Al2AsSb (R3m) by PBEsol → volume 26.0 Å³/atom